First-principles data

L12 Pd3Ti, -1% biaxial strain in the (001) plane | PBEsol (remark: without LO-TO splitting) | ω_max(Γ): 227 1/cm
RbS2Tl3 (space group P-4m2), at 0.5 GPa | r2SCAN | lowest Γ-point phonon frequency excluding acoustic modes (imaginary reported as negative): -86.60 1/cm
AgCNS (space group C2/c), at 8 GPa | PBEsol | lowest Γ-point phonon frequency excluding acoustic modes (imaginary reported as negative): 23.43 1/cm | average ε∞: 6.545 | long-wavelength index of refraction (isotropic average): 2.558
FrSe2Y (space group R-3m), +1.6% uniaxial strain along [11-20], other dimensions held | mBEEF | calculated Eg: 2.59 eV